trigonal NaRhS2 (space group No. 164) was studied in DFT (PBEsol) (remark: doubtful), where its ε_s equals 13.9.
Within PET-OMat-S (machine-learned potential), tetragonal Y4RuCu3 (space group No. 123) is found to have a modulus of rigidity (Hill average) of 35.17 GPa, a VRH Young's modulus of 91.76 GPa, an elastic constant C11 of 130.5 GPa, an elastic constant C12 of 52.61 GPa, an elastic constant C13 of 55.69 GPa and an elastic constant C33 of 115.5 GPa.
NiGaAl (space group F-43m) was studied in DFT (LDA), where its lowest zone-center optical phonon frequency (negative if imaginary) equals 216.3 cm-1.
Pd4Au (space group C2/m) was studied in hybrid DFT (HSE06) (remark: doubtful: this method may have relaxed the cell to another structure than the given one), where its near-Fermi-level density of states (DOS, window half-width ≈ 0.2 eV) equals 0.952 states/eV per atom.